## Si0.5Ge0.5(100) with OH bonded to each dimer's Si and H bonded to its Ge, alternating from side to side along the dimer row, band of the bend of OH bonded to Si (mixed with the Si-O stretch of OH bonded to Si; motion of the slab's own bonds; one mode per cell) at the reacting site before the step O-H* + MoO2Cl2 → O-MoO2Cl* + HCl, cell covering 1.2 square nanometres
GGA-PBEsol results
remark: one random arrangement of the alloy
harmonic vibrational wavenumber ν̃: 858 cm⁻¹

## OH-terminated α-cristobalite SiO2(101) with 4.9 single Si-OH groups per nm², loss peak (mostly the O-H stretch of weakly hydrogen-bonded OH bonded to Si; the lower in wavenumber of 2 such) in the infrared difference spectrum (after less before, reacting groups only, field normal to the surface, 20 cm-1 line width) of the step O-H* + SiPh(OMe)3 → O-SiPh(OMe)2* + MeOH, cell covering 1.6 square nanometres
r²SCAN+rVV10 results
remark: such values missed their lab check in r2SCAN+rVV10; the product may have lower forms
harmonic vibrational wavenumber ν̃: 3697 cm⁻¹

## germanium-I, F interstitial neighboring the F interstitial (F_i–F_i), at the measured lattice, charge 0, C2h symmetry, local vibrational mode: the 2nd highest of 4, shared by the defect's F and F
RPBE results
remark: the cell may be too small
harmonic vibrational frequency (64-site supercell, single k-point): 367 cm⁻¹

## bare Rh(111), band of the torsion of CH3 bonded to two Rh (one mode per cell) at the reacting site after the step AlMe3 → AlMe2* + Me*, 1.0 nm² cell
r²SCAN+rVV10 results
remark: such values missed their lab check in r2SCAN+rVV10; the product may have lower forms
harmonic vibrational wavenumber ν̃: 302 cm⁻¹
harmonic band position after H → D exchange: 215 cm⁻¹

## β-Si3N4(0001) surface terminated with 6.0 NH2 and 6.0 NH per nm², band of the antisymmetric N-H stretch of NH2 bonded to Hf (the higher in wavenumber of 2 such; one mode per cell) at the reacting site before the step N-HfCl(NH2)2* + NH3 → N-Hf(NH2)3* + HCl (earlier: HfCl4 binds at N-H and loses Cl as HCl, then NH3 replaces the grafted group's Cl with NH2, releasing HCl (twice)), cell covering 1.5 square nanometres
GGA-PBEsol results
remark: such values missed their lab check in r2SCAN+rVV10
harmonic vibrational wavenumber ν̃: 3499 cm⁻¹

## bare Ru(0001), band of the Ru-Ti stretch of Ti bonded to three Cl and Ru (mixed with the Ti-Cl stretch of Cl bonded to two Ru and Ti; one mode per cell) at the reacting site after the step TiCl4 → TiCl3* + Cl*, 1.0 nm² cell
GGA-PBEsol results
remark: such values missed their lab check in r2SCAN+rVV10; the product may have lower forms
harmonic vibrational wavenumber ν̃: 311 cm⁻¹

## otherwise H-terminated Si(111), band of the rock of SiH3 bonded to Si (2 modes per cell) at the reacting site after the step Si2H6(g) → Si2H5* + H* (at two neighbouring top atoms (bare Si and bare Si)), cell covering 1.2 square nanometres
rev-vdW-DF2 results
remark: the product may have lower forms
intensity-weighted mean harmonic frequency: 494 cm⁻¹

## (001) facet of monoclinic HfO2 hydroxylated to 7.6 bridging OH sites per nm², band of the O-H stretch of OH bonded to two Hf (the higher in wavenumber of 2 such; one mode per cell) at the reacting site after the step O-H* + O-MoO2Cl* → (O)2MoO2* + HCl (earlier: MoO2Cl2 binds at O-H and loses Cl as HCl), cell covering 1.1 square nanometres
rev-vdW-DF2 results
remark: such values missed their lab check in r2SCAN+rVV10; the product may have lower forms
harmonic vibrational wavenumber ν̃: 3720 cm⁻¹

## saturated AlN(10-10) with one Al–NH2 bond per topmost Al and one N–H bond per topmost N, band of the symmetric N-H stretch of weakly hydrogen-bonded NH2 bonded to Al (2 modes per cell) at the reacting site before the step N-H* + N-Hf(NH2)3* → (N)2Hf(NH2)2* + NH3 (earlier: HfCl4 binds at N-H and loses Cl as HCl, then NH3 replaces the grafted group's Cl with NH2, releasing HCl (three times)), cell covering 0.9 square nanometres
rev-vdW-DF2 results
intensity-weighted mean harmonic frequency: 3356 cm⁻¹

## pristine Al(111) slab, band of the torsion of CH3 bonded to C (mixed with the rock of CH3 bonded to C; one mode per cell) at the reacting site after the step Ru(dmbd)(CO)3 → Ru(dmbd)(CO)2* + CO* (dmbd = 2,3-dimethylbutadiene), cell covering 1.1 square nanometres
r²SCAN+rVV10 results
remark: such values missed their lab check in r2SCAN+rVV10; the product may have lower forms
harmonic vibrational wavenumber ν̃: 327 cm⁻¹
harmonic band position after H → D exchange: 277 cm⁻¹

## magnesium oxide [Fm-3m, #225], O-site N neighboring O-site N (N_O–N_O), charge +2, D2h symmetry, local vibrational mode: the 2nd highest of 2
RPBE at r²SCAN's lattice results
remark: its lab check passed, but had no case like this
ω_harm: 744 cm⁻¹

## pristine Ir(111) slab, band of the bend of OH bonded to two Ir (2 modes per cell) at the reacting site after the step H2O → OH* + H* (H2O dissociates at a bond to H), cell covering 1.0 square nanometres
r²SCAN+rVV10 results
remark: such values missed their lab check in r2SCAN+rVV10; the product may have lower forms
intensity-weighted mean harmonic frequency: 764 cm⁻¹
harmonic band position after H → D exchange: 569 cm⁻¹

## monoclinic gallium oxide, O vacancy neighboring Ga-site Be (V_O–Be_Ga), charge +1, at a 4-fold site of Ga and a 3-fold site of O, Cs symmetry, local vibrational mode: the highest of 2
PBEsol at r²SCAN's lattice results
remark: its lab check passed, but had no case like this
ω_harm: 929 cm⁻¹

## hydroxylated h-La2O3(0001) (10.0 OH nm⁻²), loss peak (mostly the O-H stretch of weakly hydrogen-bonded OH bonded to three La; the higher in wavenumber of 2 such) in the infrared difference spectrum (after less before, reacting groups only, field normal to the surface, 20 cm-1 line width) of the step O-HfCl3* + H2O → O-HfCl2(OH)* + HCl (earlier: HfCl4 binds at O-H and loses Cl as HCl), cell covering 1.2 square nanometres
r²SCAN+rVV10 results
remark: such values missed their lab check in r2SCAN+rVV10; one of several forms of this termination; the product may have lower forms
harmonic vibrational wavenumber ν̃: 3740 cm⁻¹

## monoclinic ZrO2 [P21/c], C on O's site next to Si on Zr's site, charge -2, at a 4-fold site of O, C1 symmetry, local vibrational mode: the 2nd highest of 2
r2SCAN meta-GGA results
remark: its lab check passed, but had no case like this; the structure may be metastable in r2SCAN; may lie within the host's longitudinal optical band
ω_harm: 852 cm⁻¹
harmonic LVM frequency ω with ³⁰Si instead of ²⁸Si as the defect Si atom: 849 cm⁻¹
harmonic LVM frequency (defect carbon as ¹³C instead of ¹²C): 837 cm⁻¹
harmonic vibrational frequency with ¹⁸O substituted for ¹⁶O at an O site 1.66 Å from the defect Si atom: 824 cm⁻¹

## pristine Mo(110) slab, band of the symmetric Mo-C stretch of C bonded to two C and two Mo (mixed with the symmetric Mo-C stretch of CH bonded to two C and two Mo; skeletal bend at CH bonded to two C and two Mo; one mode per cell) at the reacting site after the step C5H5* → C5H4* + H* (earlier: Cp is adsorbed alone), cell covering 1.1 square nanometres
GGA-PBEsol results
remark: such values missed their lab check in r2SCAN+rVV10; the product may have lower forms
harmonic vibrational wavenumber ν̃: 409 cm⁻¹

## rhombohedral LaAlO3 [R-3c], Hf on Al's site next to interstitial H, charge +1, C1 symmetry, local vibrational mode: the highest of 4, an asymmetric La-H-La stretch
PBEsol at r²SCAN's lattice results
remark: may depend on the cell's size and k-points
ω_harm: 1126 cm⁻¹

## cuprite cuprous oxide, H interstitial neighboring Cu-site Zn (H_i–Zn_Cu), charge 0, C1 but nearly Cs symmetry, local vibrational mode: the highest of 3, mainly a stretch of Zn-H
HSE06 at r²SCAN's lattice results
remark: the structure may be metastable in r2SCAN
ω_harm: 1602 cm⁻¹

## amorphous InGaZnO4 with a surface OH density of 6.9 nm⁻², band of the C-H stretch of CH bonded to two C and O (one mode per cell) at the reacting site before the step O-AlMe(OiPr)* + H2O → O-Al(OH)(OiPr)* + CH4 (earlier: AlMe2(OiPr) monomer binds at O-H and loses Me as CH4), cell covering 1.2 square nanometres
r²SCAN+rVV10 results
remark: such values missed their lab check in r2SCAN+rVV10; one small patch, and a learned potential made the glass
harmonic vibrational wavenumber ν̃: 3000 cm⁻¹
Morse-corrected vibrational frequency: 2867 cm⁻¹
harmonic band position after H → D exchange: 2211 cm⁻¹

## 4H-silicon carbide, C-site S neighboring Si-site Mg (S_C–Mg_Si), 4H polytype, charge +1, C3v symmetry, local vibrational mode: the 2nd highest of 2, mostly of atoms other than the defect's Mg, in a phonon gap
r2SCAN meta-GGA results
remark: its lab check passed, but had no case like this; a nearby empty level may soften the modes too much
ω_harm: 659 cm⁻¹
harmonic vibrational frequency (96-site supercell, single k-point): 664 cm⁻¹
harmonic wavenumber for ¹²C → ¹³C isotopic substitution at a site 2.07 Å from the Mg atom of the defect: 647 cm⁻¹

## carbon [Fd-3m, #227], H interstitial neighboring a C self-interstitial (H_i–C_i), charge 0, Cs symmetry, local vibrational mode: the 6th highest of 7, an asymmetric C-C-C stretch
r2SCAN meta-GGA results
ω_harm: 1487 cm⁻¹
harmonic LVM frequency (defect carbon as ¹³C instead of ¹²C): 1460 cm⁻¹

## cubic gallium arsenide, Ga-site Sn neighboring Ga-site B (Sn_Ga–B_Ga), charge +1, Cs symmetry, local vibrational mode: the highest of 3
r2SCAN meta-GGA results
ω_harm: 501 cm⁻¹
harmonic vibrational frequency (64-site supercell, single k-point): 505 cm⁻¹
harmonic local-mode frequency with boron-10 substituted for the defect's boron-11 atom: 523 cm⁻¹

## zinc-blende indium phosphide [F-43m, #216], In-site Si neighboring P-site C (Si_In–C_P), charge 0, C3v symmetry, local vibrational mode: the 2nd highest of 6 found about its light atoms, 2-fold degenerate
HSE06 at r²SCAN's lattice results
remark: further local modes may be missing
harmonic vibrational frequency (64-site supercell, single k-point): 494 cm⁻¹

## hydroxylated bixbyite Y2O3(111), with 3.1 bridging OH per nm², band of the bend of OH bonded to three Y (the higher in wavenumber of 2 such; one mode per cell) at the reacting site before the step O-H* + SiMe3(NMe2) → O-SiMe3* + HNMe2, 1.9 nm² cell
GGA-PBEsol results
remark: such values missed their lab check in r2SCAN+rVV10
harmonic vibrational wavenumber ν̃: 581 cm⁻¹